Calculated properties

Q: What does r2SCAN+rVV10 give for (NH4)2TeBr6 (space group Fm-3m)?
A: The mean atomic volume is 18 A^3/atom.